Computed values

Within r2SCAN, Au3Ag4 (I4/mmm) is found to have a calculated E_gap of 0.00 eV.
Within GW (G0W0@r2SCAN), triclinic C10H16N2O8Pd (P1) (pressure: 0.5 GPa) is found to have a calculated E_gap of 5.47 eV.